First-principles data

monoclinic NOS2Y3 (C2/m, no. 12), nitrogen vacancy by r2SCAN with HSE06 band edges (remark: further charges may be stable) → transition level ε(2+/3+) measured from the VBM 1.17 eV, transition level ε(2+/3+) measured down from the CBM 2.07 eV, transition level ε(+/2+) measured from the VBM 2.02 eV, transition level ε(+/2+) measured down from the CBM 1.21 eV
rhombohedral PtS2 (platinum disulphide) (R-3m, no. 166), sulfur vacancy by r2SCAN+rVV10 with HSE06 band edges → transition level ε(0/+) measured from the VBM 0.38 eV, transition level ε(-/0) measured from the VBM 1.34 eV, transition level ε(-/0) measured down from the CBM 0.42 eV, transition level ε(2-/-) measured from the VBM 1.75 eV, transition level ε(2-/-) measured down from the CBM 0.01 eV